DFT results

BaZn₂ (Imma) by HSE06 => mean density of states in a window of roughly ±0.2 eV centred on EF 0.493 states/eV per atom
Sr3Ga4 (Immm), (100) surface, 10.7 Å film by HSE06 => mean density of states in a window of roughly ±0.2 eV centred on EF 0.575 states/eV per atom
PdAg₂ (I4/mmm) by WC => mean density of states in a window of roughly ±0.2 eV centred on EF 0.355 states/eV per atom, ⟨vF⟩ 8.803 10⁵ m/s
(1 0 1) Ba₃Ni₂O₆ surface (I4/mmm), thickness t = 11.4 Å by PBEsol => mean density of states in a window of roughly ±0.2 eV centred on EF 0.533 states/eV per atom, spin polarization around the Fermi energy 11.18 %, maximum atom-resolved spin moment 0.709 μ_B
V₅Ir (Cmmm) by LDA => mean density of states in a window of roughly ±0.2 eV centred on EF 0.791 states/eV per atom
(1 0 1) Ti₅Sb₃ surface (I4/mcm), thickness t = 9.6 Å by PBEsol => mean density of states in a window of roughly ±0.2 eV centred on EF 1.087 states/eV per atom
TiRuAgAl (I4̄m2) by BEEF-vdW => mean density of states in a window of roughly ±0.2 eV centred on EF 0.788 states/eV per atom, ⟨vF⟩ 3.095 10⁵ m/s
RuIr3 (P63/mmc) by SG4 => mean density of states in a window of roughly ±0.2 eV centred on EF 1.092 states/eV per atom
LaYGa₂ (P4/mmm) by optB88-vdW => mean density of states in a window of roughly ±0.2 eV centred on EF 0.529 states/eV per atom, ⟨vF⟩ 4.045 10⁵ m/s
(112̄0) MgScPd₄Sn₂ surface (R3̄m), thickness t = 9.1 Å by HSE06 => mean density of states in a window of roughly ±0.2 eV centred on EF 0.388 states/eV per atom
(1 1 0) TiTa₂NbC₄ surface (P4mm), thickness t = 11.0 Å by PBEsol => mean density of states in a window of roughly ±0.2 eV centred on EF 0.373 states/eV per atom
(1 0 0) PdAuAg surface (C2), thickness t = 9.2 Å by BEEF-vdW (remark: doubtful) => mean density of states in a window of roughly ±0.2 eV centred on EF 0.356 states/eV per atom
(101̄0) LuCuIn surface (P6̄2m), thickness t = 18.9 Å by HSE06 => mean density of states in a window of roughly ±0.2 eV centred on EF 0.421 states/eV per atom
Ti₅In₄ (I4/mmm) by PBEsol => mean density of states in a window of roughly ±0.2 eV centred on EF 0.833 states/eV per atom
Ti5AlSb2 (I4/mcm), (101) surface, 6.9 Å film by vdW-DF-cx => mean density of states in a window of roughly ±0.2 eV centred on EF 1.316 states/eV per atom
Sc₃Sb₂S (P3̄m1) by v2-sregTM => mean density of states in a window of roughly ±0.2 eV centred on EF 0.347 states/eV per atom
(101̄0) Co₃AuSn₂ surface (P3̄m1), thickness t = 3.7 Å by PBEsol (remark: doubtful) => mean density of states in a window of roughly ±0.2 eV centred on EF 1.549 states/eV per atom
CoNi₂Si₆ (C2/m) by PBEsol (remark: doubtful: it relaxed to a cell whose proportions differ from the given one's by over 8%) => mean density of states in a window of roughly ±0.2 eV centred on EF 0.163 states/eV per atom
TiNiAl₂, (001)-oriented film, film thickness ~12 Å, plane indexed on the ordered lattice, Ag replacing the outermost Al atoms by r²SCAN => mean density of states in a window of roughly ±0.2 eV centred on EF 0.509 states/eV per atom
(101̄0) Rh₂Pd₇ surface (P3̄1m), thickness t = 4.1 Å by PBEsol => mean density of states in a window of roughly ±0.2 eV centred on EF 2.404 states/eV per atom
Ir₂CoAl, (112̄0)-oriented film, roughly 8 Å in thickness, outermost Al sites occupied by Cu by r²SCAN => mean density of states in a window of roughly ±0.2 eV centred on EF 0.812 states/eV per atom, spin polarization around the Fermi energy -8.85 %, maximum atom-resolved spin moment 2.048 μ_B
Ag2Zn3Ga2 (C2/m) by GAM => mean density of states in a window of roughly ±0.2 eV centred on EF 0.294 states/eV per atom
YCuP (P6̄m2) by r²SCAN+SOC => mean density of states in a window of roughly ±0.2 eV centred on EF 0.425 states/eV per atom, ⟨vF⟩ 4.736 10⁵ m/s
AgAl3 (P4/nmm) by TM => mean density of states in a window of roughly ±0.2 eV centred on EF 0.358 states/eV per atom